Simulation summary

[HSE06] LiBe(SO4)F (P-1): volume = 12 Å^3/atom